Relaxed structures from a DFT study of an adatom of Si on free-standing monolayer InSe

They can include metastable forms and reference structures, such as a clean host or a free molecule. Learned potentials proposed many of the starting structures, and made any amorphous part.

A slab (In72Se72Si, charge -1, net moment 1 μB), relaxed in r2SCAN+rVV10:
145
Lattice="24.0428 0 0 -12.0214 20.8217 0 0 0 21" pbc="T T F"
Se 3.986 2.318 7.096
Se 8.001 2.318 7.069
Se 12.018 2.318 7.076
Se 16.028 2.317 7.094
Se -2.003 5.741 7.15
Se 1.996 5.758 7.139
Se 5.998 5.789 7.091
Se 10.005 5.794 7.067
Se 14.021 5.789 7.074
Se 18.049 5.766 7.101
Se -3.988 9.227 7.112
Se 0.012 9.235 7.115
Se 16.043 9.249 7.064
Se 4.014 9.254 7.113
Se 8.006 9.267 7.091
Se 12.012 9.268 7.068
Se -5.988 12.713 7.084
Se -1.978 12.713 7.1
Se 2.028 12.727 7.116
Se 10.005 12.745 7.096
Se 14.048 12.722 7.056
Se 6.031 12.751 7.14
Se -8.003 16.191 7.097
Se -3.984 16.184 7.086
Se 0.037 16.196 7.117
Se -5.995 19.65 7.056
Se -1.991 19.658 7.065
Se 2.028 19.662 7.104
Se -0.02 2.266 7.199
Se 4.047 16.219 7.154
Se 8.049 16.244 7.204
Se 12.022 16.219 7.159
Se -10.035 19.656 7.155
Se 10.016 19.671 7.346
Se 20.045 2.2 7.389
Se 6.112 19.718 7.391
In 12.026 -0.001 8.348
In 10.006 3.477 8.339
In 16.034 6.939 8.346
In 12.012 6.953 8.339
In 14.033 10.413 8.332
In 12.042 13.873 8.35
In -7.995 20.811 8.349
In -4.003 20.817 8.333
In 16.002 0.036 8.43
In 1.987 3.439 8.428
In 5.994 3.467 8.359
In 14.02 3.476 8.358
In 17.993 3.477 8.428
In -0.003 6.924 8.408
In 4 6.936 8.387
In 8.005 6.949 8.356
In 20.041 6.916 8.407
In -6.001 10.4 8.358
In -1.989 10.4 8.382
In 2.011 10.409 8.387
In 6.015 10.425 8.388
In 10.014 10.432 8.359
In -8 13.874 8.356
In -3.989 13.873 8.363
In 0.019 13.878 8.384
In 4.021 13.896 8.411
In 8.036 13.917 8.429
In -9.995 17.343 8.426
In -5.995 17.348 8.357
In -1.987 17.353 8.36
In 2.031 17.363 8.412
In -1.97 3.462 8.507
In 6.035 17.331 8.512
In 10.06 17.324 8.6
In -11.97 20.809 8.599
In 8.126 20.758 8.807
In 8.016 -0.001 11.116
In 11.978 0.006 11.131
In 5.986 3.469 11.143
In 9.992 3.484 11.122
In 13.992 3.492 11.144
In 8 6.952 11.141
In 11.998 6.961 11.121
In 16.005 6.975 11.129
In -6.003 10.401 11.142
In 10.009 10.439 11.143
In 14.031 10.412 11.115
In -7.991 13.86 11.142
In -3.987 13.871 11.147
In 12.059 13.852 11.124
In -5.978 17.346 11.143
In -1.99 17.353 11.144
In -7.97 20.808 11.123
In 15.894 0.049 11.195
In 1.949 3.397 11.214
In 17.928 3.561 11.193
In 0 6.932 11.193
In 3.994 6.929 11.172
In 20.033 6.929 11.195
In -1.989 10.404 11.166
In 2.011 10.409 11.171
In 6.017 10.435 11.172
In 0.015 13.876 11.168
In 4.015 13.889 11.196
In 8.054 13.973 11.216
In -9.954 17.319 11.214
In 2.015 17.364 11.2
In -1.996 3.471 11.282
In 6.012 17.349 11.288
In 10.174 17.576 11.407
In 11.912 20.579 11.405
In 19.969 0.029 11.652
Se 4.02 2.291 12.434
Se 8.005 2.313 12.397
Se 11.984 2.326 12.401
Se 2.003 5.759 12.449
Se 6.014 5.781 12.426
Se 10.007 5.793 12.404
Se 13.997 5.815 12.4
Se -4.003 9.263 12.434
Se 4.016 9.253 12.44
Se 8.021 9.258 12.426
Se 12.02 9.268 12.396
Se 16.021 9.272 12.413
Se -5.984 12.707 12.417
Se -1.991 12.719 12.435
Se 10.046 12.731 12.435
Se 14.06 12.689 12.415
Se -7.928 16.147 12.441
Se -3.977 16.183 12.418
Se -0.004 16.19 12.436
Se -5.962 19.657 12.416
Se -2.025 19.667 12.416
Se -0.022 2.248 12.522
Se 15.952 2.361 12.482
Se 19.917 2.543 12.526
Se -1.999 5.825 12.502
Se 17.975 5.869 12.467
Se 0.012 9.258 12.451
Se 2.007 12.714 12.453
Se 6.036 12.744 12.45
Se 12.147 16.072 12.476
Se 3.975 16.172 12.508
Se 8.065 16.256 12.525
Se -9.845 19.623 12.479
Se 1.897 19.677 12.471
Se 5.741 19.654 12.535
Si 10.924 19.152 13.488
Se 8.995 20.255 13.944

A slab (In72Se72Si, charge -2), relaxed in r2SCAN+rVV10:
145
Lattice="24.0428 0 0 -12.0214 20.8217 0 0 0 21" pbc="T T F"
Se 7.998 2.313 6.616
Se 12.018 2.311 6.597
Se 16.036 2.312 6.614
Se 5.99 5.772 6.628
Se 10.009 5.782 6.595
Se 14.027 5.782 6.594
Se 18.047 5.773 6.626
Se -4.004 9.244 6.614
Se 3.998 9.242 6.616
Se 8.008 9.249 6.595
Se 16.029 9.25 6.593
Se 12.018 9.253 6.587
Se -6.012 12.725 6.597
Se -2.005 12.716 6.613
Se 1.999 12.715 6.614
Se 6.006 12.724 6.597
Se 10.017 12.729 6.594
Se 14.02 12.729 6.594
Se -8.023 16.204 6.615
Se -4.016 16.2 6.613
Se -0.003 16.194 6.612
Se 4.01 16.199 6.613
Se 8.017 16.203 6.615
Se 12.019 16.215 6.627
Se -2.015 19.667 6.614
Se 2.008 19.667 6.613
Se 3.966 2.315 6.672
Se 20.065 2.312 6.661
Se 1.984 5.75 6.671
Se -1.989 5.754 6.663
Se -0.003 9.219 6.659
Se -10.039 19.695 6.666
Se -6.044 19.682 6.659
Se 6.037 19.681 6.658
Se 10.032 19.694 6.664
Se -0.006 2.312 6.866
In 7.998 0.006 7.902
In 12.018 0 7.88
In 16.038 0.005 7.9
In 18.063 3.45 7.909
In 5.973 3.451 7.913
In 10.007 3.465 7.872
In 14.029 3.465 7.872
In -3.976 6.92 7.91
In 3.971 6.919 7.912
In 7.995 6.931 7.876
In 12.019 6.936 7.862
In 16.042 6.931 7.874
In -6.006 10.406 7.872
In -2.005 10.396 7.9
In 1.999 10.395 7.901
In 6 10.405 7.873
In 10.012 10.412 7.862
In 14.025 10.412 7.862
In -8.017 13.889 7.872
In -4.011 13.88 7.879
In -0.003 13.875 7.885
In 4.005 13.88 7.88
In 8.011 13.889 7.872
In 12.019 13.899 7.875
In -10.021 17.391 7.911
In -6.025 17.359 7.901
In -2.011 17.353 7.885
In 2.005 17.353 7.885
In 6.02 17.359 7.901
In 10.015 17.39 7.91
In 3.963 0.023 7.973
In 20.074 0.024 7.97
In -0.004 6.892 7.972
In 2.026 3.485 8.145
In 21.998 3.49 8.136
In 12.017 20.782 8.138
In 12.019 6.938 10.645
In 10.014 10.411 10.645
In 14.024 10.411 10.645
In 8.007 0.005 10.686
In 12.019 0 10.665
In 16.031 0.006 10.684
In 18.051 3.45 10.692
In 5.99 3.45 10.696
In 10.018 3.466 10.655
In 14.022 3.466 10.654
In -3.981 6.931 10.693
In 3.979 6.933 10.695
In 8.001 6.934 10.658
In 16.037 6.933 10.656
In -6.011 10.413 10.654
In -2.009 10.403 10.685
In 2.004 10.403 10.686
In 6.006 10.414 10.655
In -8.013 13.881 10.654
In -4.01 13.88 10.665
In -0.003 13.878 10.67
In 4.005 13.88 10.665
In 8.009 13.882 10.655
In 12.019 13.893 10.657
In -10.013 17.378 10.694
In -6.021 17.352 10.685
In -2.008 17.352 10.669
In 2.003 17.352 10.67
In 6.016 17.352 10.685
In 10.009 17.38 10.694
In 3.964 0.022 10.772
In 20.075 0.024 10.769
In -0.004 6.893 10.771
In -0.002 0.102 10.963
In -1.916 3.416 10.96
In 1.913 3.42 10.972
Se 12.02 2.315 11.933
Se 15.993 2.319 11.949
Se 6.021 5.791 11.946
Se 10.022 5.787 11.923
Se 14.017 5.787 11.922
Se 18.018 5.79 11.941
Se -4.032 9.28 11.949
Se 8.018 9.257 11.923
Se 12.019 9.253 11.918
Se 16.02 9.256 11.922
Se -6.015 12.722 11.933
Se -2.008 12.733 11.944
Se 2.003 12.733 11.944
Se 6.011 12.723 11.933
Se 10.016 12.717 11.923
Se 14.022 12.717 11.923
Se -8.004 16.161 11.95
Se -4.002 16.187 11.944
Se -0.002 16.194 11.94
Se 3.997 16.188 11.944
Se 8 16.162 11.949
Se 12.019 16.18 11.943
Se -1.996 19.661 11.944
Se 1.992 19.661 11.944
Se 8.048 2.318 11.951
Se -0.003 9.281 11.962
Se 4.027 9.282 11.95
Se -5.989 19.65 11.963
Se 5.985 19.651 11.96
Se 4.112 2.302 12.074
Se 19.929 2.303 12.071
Se -2.051 5.877 12.072
Se 2.046 5.883 12.074
Se -9.959 19.577 12.072
Se 9.954 19.579 12.072
Si -0.004 2.312 12.255
Se -0.033 2.305 14.413

A slab (In72Se72Si, charge -2, net moment 2 μB), relaxed in r2SCAN+rVV10:
145
Lattice="24.0428 0 0 -12.0214 20.8217 0 0 0 21" pbc="T T F"
Se 12.029 2.311 6.747
Se 10.021 5.781 6.741
Se 14.037 5.779 6.745
Se 16.039 9.246 6.746
Se 8.017 9.251 6.738
Se 12.028 9.251 6.735
Se -6.005 12.719 6.748
Se 6.011 12.725 6.741
Se 10.022 12.724 6.738
Se 14.029 12.723 6.741
Se 3.992 2.32 6.791
Se 8.015 2.313 6.753
Se 16.047 2.311 6.763
Se 20.074 2.309 6.826
Se -1.981 5.752 6.828
Se 1.998 5.77 6.789
Se 6.004 5.779 6.764
Se 18.054 5.772 6.773
Se -3.995 9.239 6.764
Se 0.002 9.228 6.797
Se 4.006 9.252 6.755
Se -2.001 12.717 6.76
Se 2.003 12.718 6.759
Se -8.014 16.195 6.754
Se -4.011 16.198 6.757
Se 0 16.194 6.757
Se 4.012 16.198 6.758
Se 8.016 16.197 6.755
Se 12.022 16.204 6.765
Se -10.031 19.676 6.791
Se -6.032 19.677 6.787
Se -2.009 19.667 6.757
Se 2.011 19.666 6.76
Se 6.033 19.675 6.796
Se 10.026 19.678 6.787
Se 0.034 2.296 6.955
In 8.007 0.005 8.039
In 12.022 0 8.028
In 16.036 0.001 8.047
In 6.004 3.46 8.043
In 10.021 3.468 8.02
In 14.036 3.466 8.023
In 3.995 6.936 8.043
In 8.014 6.936 8.019
In 12.028 6.936 8.013
In 16.043 6.932 8.027
In -6.001 10.404 8.024
In -2.001 10.404 8.047
In 2.008 10.404 8.044
In 6.014 10.409 8.016
In 10.022 10.409 8.01
In 14.032 10.408 8.013
In -8.01 13.881 8.02
In -4.006 13.881 8.028
In 0.001 13.879 8.032
In 4.01 13.879 8.026
In 8.017 13.88 8.016
In 12.025 13.885 8.02
In 6.018 17.35 8.044
In -10.013 17.363 8.044
In -6.018 17.355 8.04
In -2.006 17.353 8.031
In 2.006 17.352 8.032
In 10.016 17.365 8.042
In 3.979 0.017 8.08
In 18.053 3.459 8.059
In -3.987 6.929 8.061
In 0.019 6.916 8.103
In 8.044 20.818 8.102
In -1.991 3.462 8.188
In 2.059 3.504 8.203
In 12.02 20.759 8.2
In 8.007 0.006 10.827
In 12.017 -0.001 10.817
In 16.024 0 10.834
In 6.017 3.465 10.829
In 10.025 3.47 10.807
In 14.026 3.468 10.811
In 18.034 3.459 10.844
In -3.995 6.944 10.846
In 8.018 6.94 10.806
In 12.027 6.938 10.801
In 16.039 6.935 10.815
In 4.011 6.958 10.83
In -6.008 10.411 10.811
In -2.005 10.415 10.834
In 2.01 10.412 10.832
In 6.021 10.417 10.802
In 10.024 10.408 10.798
In 14.03 10.408 10.801
In -8.01 13.876 10.807
In -4.008 13.885 10.817
In 0 13.882 10.821
In 4.009 13.879 10.815
In 8.014 13.87 10.802
In 12.024 13.879 10.807
In 6.012 17.343 10.832
In 10.005 17.341 10.829
In -10.011 17.352 10.83
In -6.019 17.355 10.827
In -2.007 17.354 10.819
In 2.002 17.351 10.82
In 3.969 0.022 10.874
In 0.012 6.926 10.899
In 8.029 20.816 10.898
In -1.993 3.457 11.003
In 1.983 3.527 11.005
In 11.957 20.815 11.001
Si 0.052 2.286 12.144
Se 8.043 2.319 12.099
Se 12.024 2.315 12.088
Se 16.007 2.314 12.106
Se 6.027 5.793 12.09
Se 10.027 5.786 12.079
Se 14.025 5.784 12.083
Se 18.028 5.786 12.105
Se -4.018 9.273 12.107
Se 0.001 9.283 12.115
Se 4.034 9.285 12.099
Se 8.024 9.257 12.077
Se 12.026 9.252 12.075
Se 16.028 9.254 12.083
Se -6.011 12.722 12.088
Se -2.006 12.736 12.099
Se 2.005 12.733 12.097
Se 6.015 12.722 12.086
Se 10.021 12.715 12.078
Se 14.028 12.716 12.08
Se -8.005 16.169 12.099
Se -4.007 16.196 12.095
Se -0.003 16.196 12.094
Se 3.999 16.187 12.097
Se 8.001 16.158 12.098
Se 12.021 16.177 12.09
Se 5.984 19.648 12.115
Se -6.01 19.664 12.099
Se -2.005 19.664 12.095
Se 1.992 19.661 12.099
Se 4.078 2.323 12.159
Se 19.967 2.301 12.183
Se -2.027 5.843 12.181
Se 2.057 5.896 12.204
Se -9.994 19.605 12.159
Se 9.947 19.565 12.204
Se -0.377 2.525 14.265

A slab (In72Se72Si, charge -2), relaxed in HSE06:
145
Lattice="24.2335 0 0 -12.1167 20.9868 0 0 0 21" pbc="T T F"
Se 8.063 2.332 6.597
Se 12.116 2.329 6.573
Se 16.169 2.332 6.595
Se 6.039 5.818 6.608
Se 10.091 5.828 6.571
Se 14.142 5.828 6.571
Se 18.195 5.818 6.607
Se -4.032 9.316 6.595
Se 0 9.293 6.637
Se 4.032 9.315 6.596
Se 8.074 9.323 6.571
Se 12.117 9.327 6.562
Se 16.16 9.323 6.571
Se -6.057 12.827 6.573
Se -2.018 12.817 6.589
Se 2.018 12.817 6.589
Se 6.056 12.826 6.573
Se 10.099 12.831 6.571
Se 14.135 12.831 6.571
Se -8.085 16.336 6.596
Se -4.046 16.329 6.59
Se 0 16.323 6.586
Se 4.045 16.328 6.589
Se 8.084 16.335 6.595
Se 12.117 16.346 6.608
Se -6.088 19.838 6.637
Se -2.028 19.824 6.59
Se 2.027 19.824 6.589
Se 6.087 19.838 6.636
Se 3.996 2.336 6.668
Se 20.234 2.334 6.662
Se -2.001 5.794 6.663
Se 2.002 5.791 6.667
Se -10.121 19.856 6.666
Se 10.121 19.855 6.664
Se -0.001 2.332 6.844
In 12.116 0 7.834
In 10.089 3.493 7.828
In 14.143 3.493 7.828
In 8.061 6.986 7.832
In 12.117 6.991 7.816
In 16.172 6.986 7.831
In -6.05 10.49 7.828
In 6.05 10.489 7.827
In 10.094 10.495 7.816
In 14.14 10.495 7.816
In -8.077 14.001 7.828
In -4.039 13.991 7.834
In 0 13.987 7.838
In 4.039 13.991 7.833
In 8.077 14 7.827
In 12.117 14.01 7.831
In -2.024 17.491 7.839
In 2.023 17.491 7.838
In 4.002 0.022 7.939
In 8.064 0.005 7.859
In 16.169 0.005 7.858
In 20.231 0.021 7.936
In 6.024 3.48 7.876
In 18.209 3.479 7.873
In -4.006 6.975 7.873
In 0 6.953 7.937
In 4.007 6.975 7.875
In -2.017 10.48 7.858
In 2.017 10.479 7.858
In -10.099 17.528 7.875
In -6.07 17.499 7.859
In 6.069 17.498 7.857
In 10.098 17.527 7.874
In 2.034 3.507 8.13
In 22.194 3.509 8.122
In 12.115 20.967 8.126
In 12.117 0 10.633
In 10.1 3.493 10.625
In 14.134 3.493 10.624
In 8.068 6.99 10.629
In 12.117 6.994 10.613
In 16.167 6.989 10.628
In -6.056 10.497 10.624
In 6.056 10.498 10.624
In 10.096 10.494 10.613
In 14.138 10.494 10.613
In -8.073 13.991 10.625
In -4.039 13.991 10.633
In 0 13.99 10.637
In 4.039 13.991 10.633
In 8.073 13.991 10.624
In 12.117 14.003 10.628
In -2.02 17.489 10.637
In 2.02 17.489 10.637
In 4.01 0.017 10.749
In 8.076 0.004 10.657
In 16.158 0.004 10.656
In 20.224 0.016 10.747
In 6.046 3.481 10.672
In 18.19 3.479 10.669
In -4.016 6.992 10.67
In 0.001 6.963 10.748
In 4.018 6.993 10.671
In -2.021 10.489 10.656
In 2.022 10.49 10.657
In -10.089 17.51 10.671
In -6.063 17.489 10.657
In 6.063 17.489 10.656
In 10.088 17.51 10.67
In -0.001 0.112 10.976
In -1.921 3.44 10.971
In 1.924 3.444 10.981
Se 8.118 2.335 11.902
Se 12.117 2.332 11.882
Se 16.117 2.335 11.9
Se 6.075 5.839 11.899
Se 10.105 5.833 11.871
Se 14.13 5.833 11.871
Se 18.16 5.838 11.897
Se 8.085 9.332 11.871
Se 12.117 9.327 11.864
Se 16.149 9.332 11.87
Se -4.061 9.36 11.9
Se 0 9.366 11.918
Se 4.062 9.361 11.901
Se -6.059 12.825 11.881
Se -2.021 12.838 11.892
Se 2.021 12.839 11.892
Se 6.059 12.825 11.881
Se 10.097 12.817 11.87
Se 14.137 12.817 11.871
Se -8.061 16.287 11.901
Se -4.028 16.315 11.892
Se 0 16.323 11.887
Se 4.028 16.315 11.892
Se 8.06 16.287 11.9
Se 12.116 16.305 11.898
Se -6.025 19.801 11.92
Se -2.007 19.815 11.892
Se 2.008 19.815 11.892
Se 6.025 19.801 11.918
Se 4.156 2.317 12.026
Se 20.08 2.316 12.023
Se -2.063 5.936 12.022
Se 2.065 5.94 12.026
Se -10.027 19.728 12.024
Se 10.025 19.727 12.025
Si 0 2.332 12.278
Se -0.019 2.331 14.438

A slab (In72Se72Si), relaxed in r2SCAN+rVV10:
145
Lattice="24.0428 0 0 -12.0214 20.8217 0 0 0 21" pbc="T T F"
Se 0.042 2.303 7.057
Se 4.037 2.308 7.096
Se 8.038 2.308 7.122
Se -2.011 5.825 7.098
Se 2 5.789 7.126
Se 6.018 5.784 7.108
Se 10.032 5.779 7.136
Se 12.031 9.242 7.135
Se -0.003 9.268 7.13
Se 4.006 9.256 7.11
Se 8.018 9.25 7.112
Se -2.006 12.72 7.138
Se 1.999 12.727 7.119
Se 6.007 12.721 7.109
Se 10.02 12.716 7.107
Se 14.041 12.704 7.121
Se -8.001 16.183 7.119
Se -3.999 16.189 7.133
Se 0.002 16.198 7.138
Se 3.993 16.189 7.13
Se 8.006 16.193 7.124
Se 12.041 16.168 7.095
Se 10.048 19.629 7.056
Se -10.006 19.658 7.116
Se -5.994 19.658 7.119
Se 5.972 19.651 7.099
Se 12.06 2.312 7.162
Se 14.043 5.772 7.167
Se -4.014 9.227 7.187
Se 16.049 9.22 7.16
Se -6.004 12.703 7.15
Se -1.982 19.669 7.151
Se 2.024 19.683 7.187
Se 16.135 2.347 7.425
Se 20.08 2.285 7.392
Se 18.057 5.671 7.424
In 4.02 0 8.384
In 8.021 -0.001 8.406
In 12.03 0.004 8.45
In 24.035 0.001 8.36
In -1.848 3.541 8.419
In 2.026 3.455 8.368
In 6.027 3.471 8.384
In 10.031 3.465 8.41
In 4.014 6.943 8.385
In 8.016 6.94 8.392
In 12.027 6.936 8.423
In -0.006 6.951 8.4
In -2 10.413 8.425
In 2.009 10.415 8.395
In 6.012 10.408 8.385
In 10.018 10.407 8.391
In 14.035 10.399 8.409
In 18.031 10.401 8.449
In -8.011 13.875 8.406
In -4.005 13.879 8.416
In 0.002 13.879 8.406
In 4.006 13.873 8.395
In 8.014 13.872 8.384
In 12.029 13.863 8.383
In -6.006 17.348 8.4
In -2.001 17.349 8.416
In 2.003 17.346 8.424
In 10.042 17.334 8.366
In 14.03 17.339 8.383
In 5.998 17.35 8.399
In 8.033 20.646 8.423
In 14.008 3.493 8.494
In -3.944 6.941 8.508
In 16.001 6.942 8.493
In 4.037 20.766 8.509
In 18.16 3.395 8.776
In 24.027 0.006 11.15
In 4.01 0.004 11.168
In 8.003 0 11.192
In 12.005 0.003 11.235
In 2.038 3.463 11.154
In 6.012 3.474 11.168
In 9.985 3.47 11.196
In -1.857 3.631 11.183
In 4.011 6.947 11.168
In 8.003 6.946 11.176
In 0.003 6.973 11.19
In 12 6.952 11.211
In -1.999 10.427 11.211
In 2.012 10.422 11.178
In 6.008 10.411 11.171
In 10.006 10.416 11.175
In 14.008 10.437 11.194
In 18.02 10.425 11.234
In -8.021 13.89 11.191
In -4.009 13.888 11.2
In -0.001 13.881 11.191
In 4.003 13.869 11.178
In 8.01 13.872 11.167
In 12.019 13.874 11.167
In -2.011 17.349 11.2
In 1.992 17.338 11.211
In 5.986 17.335 11.189
In 10.042 17.317 11.152
In 14.021 17.345 11.168
In -6.014 17.353 11.184
In 7.96 20.617 11.188
In 13.915 3.504 11.263
In -3.974 6.969 11.291
In 15.944 7.019 11.261
In 4 20.778 11.291
In 17.921 3.533 11.635
Si 20.338 2.143 12.17
Se 2.01 5.779 12.43
Se 6.005 5.784 12.449
Se 10.014 12.727 12.448
Se 8.02 16.188 12.429
Se -10.027 19.67 12.42
Se 0.066 2.305 12.457
Se 4.027 2.312 12.451
Se 7.99 2.313 12.467
Se 11.941 2.309 12.527
Se 9.992 5.788 12.467
Se 13.975 5.813 12.548
Se -4.003 9.304 12.519
Se 0.019 9.283 12.472
Se 4.01 9.255 12.451
Se 8.007 9.257 12.453
Se 12.004 9.274 12.466
Se 15.992 9.325 12.526
Se -6.018 12.75 12.481
Se -2.003 12.741 12.478
Se 2.004 12.725 12.464
Se 6.011 12.719 12.451
Se 14.014 12.743 12.466
Se -8.021 16.205 12.458
Se -4.018 16.2 12.473
Se -0.014 16.186 12.479
Se 3.994 16.165 12.471
Se 12.033 16.173 12.451
Se 1.964 19.635 12.519
Se 10.062 19.601 12.459
Se -6.022 19.664 12.459
Se -2.028 19.658 12.481
Se 15.834 2.275 12.581
Se -1.95 5.861 12.574
Se 17.966 5.97 12.578
Se 5.975 19.583 12.572
Se 19.244 2.778 13.944

A slab (In72Se72Si), relaxed in HSE06:
145
Lattice="24.2335 0 0 -12.1167 20.9868 0 0 0 21" pbc="T T F"
Se 0.037 2.325 7.072
Se 4.067 2.328 7.097
Se 8.102 2.328 7.12
Se 2.016 5.836 7.123
Se 6.066 5.831 7.106
Se 10.113 5.826 7.133
Se -2.027 5.866 7.112
Se -0.003 9.339 7.132
Se 4.039 9.331 7.108
Se 8.083 9.325 7.109
Se 12.128 9.316 7.133
Se -6.05 12.804 7.149
Se -2.02 12.82 7.139
Se 2.016 12.828 7.118
Se 6.056 12.824 7.108
Se 10.1 12.818 7.105
Se 14.153 12.806 7.119
Se -8.064 16.312 7.117
Se -4.029 16.318 7.132
Se 0.005 16.328 7.139
Se 4.028 16.321 7.132
Se 8.071 16.323 7.122
Se 12.135 16.301 7.096
Se -10.086 19.815 7.114
Se -6.041 19.815 7.118
Se -1.996 19.825 7.149
Se 6.024 19.811 7.113
Se 10.122 19.792 7.072
Se 12.156 2.332 7.163
Se 14.156 5.819 7.171
Se -4.044 9.299 7.188
Se 16.176 9.295 7.162
Se 2.043 19.84 7.188
Se 20.231 2.311 7.39
Se 16.265 2.369 7.423
Se 18.198 5.717 7.423
In -0.002 0.001 8.345
In 2.043 3.488 8.349
In 10.119 17.473 8.348
In 4.052 0 8.361
In 8.086 0 8.382
In 12.126 0.005 8.427
In 6.076 3.499 8.359
In 10.111 3.495 8.387
In -1.877 3.563 8.414
In -0.003 7.005 8.38
In 4.046 6.999 8.361
In 8.081 6.996 8.367
In 12.122 6.993 8.401
In -2.015 10.494 8.404
In 2.026 10.498 8.372
In 6.061 10.492 8.361
In 10.098 10.491 8.367
In 14.146 10.483 8.387
In 18.176 10.484 8.427
In -8.073 13.985 8.382
In -4.035 13.989 8.393
In 0.003 13.99 8.384
In 4.039 13.984 8.372
In 8.079 13.984 8.361
In 12.125 13.976 8.359
In -10.091 17.478 8.36
In -6.052 17.486 8.376
In -2.015 17.488 8.393
In 2.021 17.486 8.404
In 6.05 17.488 8.38
In 8.094 20.831 8.416
In 14.123 3.519 8.474
In -3.984 6.995 8.489
In 16.131 6.997 8.473
In 4.068 20.94 8.49
In 18.3 3.426 8.765
In -0.004 0.002 11.148
In 2.061 3.494 11.148
In 10.122 17.454 11.148
In 4.045 0.004 11.159
In 8.069 0 11.181
In 12.099 0.002 11.226
In 6.063 3.502 11.158
In 10.066 3.5 11.186
In -1.869 3.645 11.195
In 0.008 7.027 11.184
In 4.045 7.002 11.159
In 8.067 7.002 11.165
In 12.094 7.009 11.202
In -6.068 10.509 11.226
In -2.013 10.51 11.204
In 2.029 10.504 11.17
In 6.058 10.494 11.16
In 10.087 10.499 11.165
In 14.119 10.52 11.186
In -8.082 13.999 11.181
In -4.039 13.999 11.192
In 0.001 13.991 11.184
In 4.035 13.979 11.17
In 8.075 13.983 11.159
In 12.116 13.984 11.157
In -6.059 17.49 11.174
In -2.025 17.486 11.192
In 2.009 17.476 11.204
In 6.037 17.468 11.184
In 14.136 17.482 11.159
In 8.029 20.783 11.196
In 14.025 3.53 11.257
In -4.009 7.027 11.285
In 16.072 7.076 11.257
In 4.028 20.946 11.286
In 18.05 3.571 11.635
Si 20.513 2.149 12.2
Se 0.081 2.321 12.432
Se 4.065 2.33 12.42
Se 8.056 2.331 12.436
Se 2.031 5.827 12.405
Se 6.055 5.831 12.417
Se 10.071 5.835 12.436
Se 4.044 9.329 12.42
Se 8.072 9.331 12.42
Se 12.099 9.348 12.436
Se 0.021 9.355 12.442
Se -2.018 12.842 12.449
Se 2.021 12.825 12.434
Se 6.06 12.82 12.42
Se 10.095 12.828 12.417
Se 14.127 12.845 12.436
Se -8.08 16.332 12.427
Se -4.047 16.329 12.443
Se -0.013 16.314 12.449
Se 4.027 16.292 12.442
Se 8.086 16.314 12.405
Se 12.132 16.301 12.419
Se -10.097 19.821 12.396
Se -6.066 19.819 12.428
Se 10.149 19.754 12.433
Se 12.035 2.327 12.497
Se -1.964 5.908 12.54
Se 14.083 5.861 12.517
Se -4.033 9.379 12.491
Se 16.12 9.401 12.497
Se -6.064 12.851 12.452
Se 6.02 19.735 12.541
Se -2.044 19.813 12.452
Se 1.979 19.791 12.492
Se 15.957 2.296 12.559
Se 18.107 6.02 12.559
Se 19.365 2.809 13.928
